DFT results

Compound; System; Functional; Remark; Result
Ti substituting for W at the coincidence interface of tetragonal WSi2(110) with Si-terminated 3C-SiC(111); substituting on the most compressed W site, one solute atom per 0.71 nm², matched at 4:9 surface cells, rotated by 0.2°, SiC strained by -1.7% and -2.5%; DFT-r2SCAN; "not checked against measurements; an idealized interface, with no sites tried inside the SiC"; solute segregation energy, referenced to a substitutional site in bulk WSi2 (negative values favour segregation) 1.23 eV
Mg substituting for Si at the (211) twin boundary in C11b WSi2; one solute atom per 0.85 nm²; DFT-r2SCAN; not checked against measurements; solute segregation energy to the energetically preferred site from a substitutional site in bulk WSi2 (negative if bound) -1.20 eV